DFT results

formula  symmetry  case  functional  remark  result
substitutional Ta on the Ni site in amorphous Ni60Nb40  -  mean value over the sites sampled  r2SCAN  a learned potential made the glass  Bader charge of Ta 0.50 e; Bader volume of Ta 15.9 Å³; magnetic moment of Ta 0 μB; distance from Ta to its nearest atom 2.46 Å
amorphous HfO2 surface with 6.7 OH groups per nm²  -  band of the O-H stretch of hydrogen-bonded OH bonded to two Hf (one mode per cell) at the reacting site before the step O-H* + HfCl4 → O-HfCl3* + HCl, 1.2 nm² supercell  PBEsol  not checked against measurements; one small patch, and a learned potential made the glass  infrared intensity (per cell, field normal to the surface) 9.2 km/mol
OsAl  Pm-3m  Al-site Y, element-rich limits at μi = μi(pure element) or where a vacancy formation energy reaches zero, other compounds neglected  optB86b-vdW on r2SCAN geometries  not checked against measurements  solution energy (Os-rich, Y from bulk Y) 1.06 eV; solution energy (Al-rich, Y from bulk Y) 1.80 eV
zinc blende gallium arsenide  -  As-site O next to As-site Si, charge state 0, Cs symmetry  r2SCAN  -  mean distance from O to 3 Ga neighbours (for the defect's O, 64-site cell, one k-point) 2.026 Å; mean distance from Si to 4 Ga neighbours (for the defect's Si, 64-site cell, one k-point) 2.370 Å; net spin moment 0 μB
Q³ α-cristobalite SiO2(101) surface (4.9 SiOH nm⁻²)  -  band of the Hf-O stretch of OH bonded to Hf (mixed with the Ti-O stretch of O bonded to C, Hf and Ti; Hf-O stretch of O bonded to Hf and Ti; 2 modes per cell) at the reacting site after the step Hf-O-H* + Ti(OMe)4 → Hf-O-Ti(OMe)3* + MeOH (earlier: HfCl4 binds at O-H and loses Cl as HCl, then H2O replaces the grafted group's Cl with OH, releasing HCl (three times)), 1.6 nm² supercell  PBEsol  not checked against measurements; the product may have lower forms; less sure, as it couples to atoms that were held  infrared intensity (per cell, field normal to the surface) 4.2 km/mol
amorphous In-Zn oxide (In:Zn = 1:5)  -  O atom (bonded to 1 In and 3 Zn; 3.50 Å from the defect) at interstitial H (charge +1; as a hydroxyl; nearest metals Zn at 2.2 Å, Zn at 2.4 Å, Zn at 2.6 Å, Zn at 2.7 Å and In at 2.8 Å)  HSE06 on r2SCAN geometries  such values missed their lab check; a learned potential made the glass  quadrupole coupling C_Q of ¹⁷O 1.44 MHz
PtAl2  Fm-3m  Sb migration by the vacancy mechanism, on Al's site, paired with a vacancy of Al, rich limits set by the pure elements or spontaneous vacancies, ignoring other compounds  PBEsol on r2SCAN geometries  the same calculation in r2SCAN missed its lab check; diffusion in real samples may be far faster  activation energy of diffusion with equilibrium vacancies (Pt-rich) 2.13 eV; activation energy of diffusion with equilibrium vacancies (Al-rich) 3.43 eV
bromellite (beryllium oxide)  -  O-site F next to an O vacancy defect, in the lowest-energy configuration along its migration path  r2SCAN  a rival form or path lies close; not checked against measurements  lowest principal value of the elastic dipole (positive if it expands the crystal) (charge +1, Fermi level at the valence band top) -3.0 eV; middle principal value of the elastic dipole (positive if it expands the crystal) (charge +1, Fermi level at the valence band top) -1.8 eV; highest principal value of the elastic dipole (positive if it expands the crystal) (charge +1, Fermi level at the valence band top) 5.6 eV
aqueous Si-O bond cleavage of Si(OH)3-OAl(OH)3⁻ (Al silicate cluster model) by H3PO4  -  3 extra explicit H2O, [etchant] = 1 M, associative alternative to the lowest pathway found  ωB97M-V/SMD//B3LYP-D4  this method missed its lab check; the metal has fewer neighbors than in many solids, so may react far more easily than its film; the metal may hold too few waters; forms with a further bridge, which can be much lower, were left out  Gibbs energy barrier at 25 °C (largest rise from the reactants or any minimum reached first) 73.9 kJ/mol
the gas-phase reaction Mo(cyclo[CH2CHCHCHCHCHCH])(CO)2 + Si(CH3)(OSiH3)3 → Mo(cyclo[CH2CHCHCHCHCHCH])(Si(OSiH3)3)(CH3)(CO)2  -  second reactant: a molecular model of a methyl; surface modeled: a low-k organosilicate  PW6B95-D3(BJ)//ωB97X-D3(BJ)  not checked against measurements; the path may end in a higher isomer of the product  reaction enthalpy at 298 K -24.9 kJ/mol
a shorted capacitor of polar (Pca21) Hf0.5Zr0.5O2 (001) between W(110) electrodes  -  8 cation planes thick, ordered alloy, bcc W strained to fit the film, abrupt single-domain model, polarization counted from cubic fluorite, with Zr in place of all the outermost cations at its top interface, polarized away from the top interface  RPBE on r2SCAN+rVV10 geometries  not checked against measurements  shift of the top interface's electron barrier from the stoichiometric interface's 0.05 eV
amorphous In-Ga-O with In:Ga = 1:5  -  O atom (bonded to 3 Ga; 3.06 Å from the defect) at an O vacancy (charge +2; the missing O was bonded to 4 Ga; nearest metals Ga at 2.2 Å, Ga at 2.3 Å, Ga at 3.1 Å, Ga at 3.1 Å and Ga at 3.1 Å)  r2SCAN  not checked against measurements; a learned potential made the glass; includes a lasting rearrangement of the glass; without the cell's charged background, about 0.2 eV higher per unit of positive charge; with the core hole its sign may differ  initial-state O 1s binding-energy shift (relative to its element's mean in the defect-free film) 0.12 eV; initial-state O 1s binding-energy shift (relative to the same atom without the defect) 0.35 eV
Ge(100)-(2×1):H with one H per dimer atom  -  etch step (*Ge)2(*GeH)Ge(OCH3) + HF(g) → (*Ge)2GeF(OCH3) + *GeH2 (HF breaking the Ge-Ge dimer bond), 1.28 nm² supercell  HSE06-D3(BJ)//r2SCAN+rVV10 with a ωB97M-V cluster correction  not checked against measurements  adsorption energy before reaction (negative if bound) -0.54 eV; reaction energy (from the separated reactants to the product) -0.61 eV
diamond cubic silicon  Fd-3m  substitutional Pt next to substitutional S, ground-state configuration in each charge state  DD-r2SCAN  -  relaxation volume (charge +1, Fermi level at the valence band top) -4.0 Å³; relaxation volume (charge +1, Fermi level at the conduction band bottom) -6.7 Å³; slope of the formation energy with tensile biaxial strain in the (001) plane (charge +1, Fermi level at the valence band top, minimum over orientations) -18 meV/%; slope of the formation energy with tensile biaxial strain in the (001) plane (charge +1, Fermi level at the valence band top, maximum over orientations) 56 meV/%; slope of the formation energy with tensile strain under uniaxial stress along [110] (charge +1, Fermi level at the valence band top, minimum over orientations) -35 meV/%; slope of the formation energy with tensile strain under uniaxial stress along [110] (charge +1, Fermi level at the valence band top, maximum over orientations) 87 meV/%
rutile TiO2  P42/mnm  Co on Ti's site  DD-RSH-CAM  -  distance from the Co atom to its nearest neighbour, O (charge -3) 2.08 Å; displacement of the Co atom from the lattice site (charge -3) 0.00 Å
layer of (100)-oriented o-Hf0.5Zr0.5O2 with an amorphous SiO2 underlayer  -  added Cl atom (bonded to 1 Zr at 2.40 Å and 2 Hf at 2.52 to 2.83 Å; 0.6 Å into the orthorhombic Hf0.5Zr0.5O2 from the interface) at an O vacancy with added Cl (charge +1; 0.6 Å into the orthorhombic Hf0.5Zr0.5O2 from the interface) in a stack  r2SCAN ΔSCF on HSE06 geometries  atoms' shifts narrowly missed their lab check; one small model of the interface; the alloy is an ordered stand-in  core-level Cl 2p3/2 binding energy (from the valence band maximum of orthorhombic Hf0.5Zr0.5O2, calibrated to one measured line) 197.31 eV